Simulation summary

We ran RPBE//r2SCAN+rVV10 on the reaction O-SiH(NMe2)2* + H2O → O-SiH(NMe2)(OH)* + HNMe2 (co-reactant's ligand exchange; following O-H* + SiH(NMe2)3 → O-SiH(NMe2)2* + HNMe2; the grafted Si is bonded to one O of the surface) on low-cristobalite SiO$_{2}$(101) with 4.9 single silanol groups per square nanometre (slab model with a 1.63 nm² lateral cell) (remark: r2SCAN+rVV10 missed its lab check on barriers; a higher saddle may lie on the way) and found that its ΔE‡ (from the adsorbed state) is 1.17 eV and its ΔE$_{TS}$ with reactants at infinite separation as reference is 1.01 eV.

We ran ωB97M-V//r2SCAN+rVV10 with a CCSD(T) cluster correction on the etch step (*Si)3SiF + HF(g) + HF(g) → (*Si)2SiF2 + *SiH + HF(g) (HF breaking the Si-Si back bond, with a second HF as the proton's relay) on Si(111):H with one H per top Si (periodic surface cell, 1.15 nm² in area) (remark: r2SCAN+rVV10 missed its lab check on barriers) and found that its barrier height measured from the adsorbed state is 2.26 eV, its saddle-point energy relative to the separated reactants is 1.64 eV and its activation energy of the reverse reaction, measured from the adsorbed products is 2.40 eV.

When the reaction Ge2H6(g) → GeH3* + GeH3* (dissociative adsorption) at the two atoms of one dimer (bare Ge and bare Ge) on H/Si(001)-(2×1), H-covered everywhere but the reaction site (slab model with a 2.36 nm² lateral cell) is calculated with HSE06-D3(BJ)//r2SCAN+rVV10 (remark: r2SCAN+rVV10 missed its lab check on barriers), the ΔE‡ (from the adsorbed state) is 0.45 eV, the ΔE$_{TS}$ with reactants at infinite separation as reference is -0.21 eV, the ΔE‡_rev is 2.24 eV and the energetic span δE, max(E$_{j}$ − E$_{i}$) with state j after state i is 0.45 eV.

We ran ωB97M-V//r2SCAN+rVV10 on the reaction N-H* + Ru(EtCp)(dmpd) → N-Ru(dmpd)* + EtCpH (Ru(EtCp)(dmpd) = (2,4-dimethylpentadienyl)(ethylcyclopentadienyl)ruthenium) on a-Si$_{3}$N$_{4}$ surface bearing 4.3 NH$_{2}$ groups and 4.3 NH groups per nm² (1.16 nm² of surface per supercell) (remark: r2SCAN+rVV10 missed its lab check on barriers; crowded by its periodic images; its edge-sharing tetrahedra may be unusually reactive; one patch of a glass that a learned potential made; the slab has a lower form) and found that its barrier height measured from the adsorbed state is 2.54 eV and its ΔE‡ relative to the separated reactants is 1.44 eV.